With HSE06 hybrid DFT, we obtain for the (11-20) face of Hf3O (P6322) (film 11.0 angstroms in thickness) (remark: doubtful: it includes the strain energy of another functional's geometry) a surface energy of 2.6 J/m².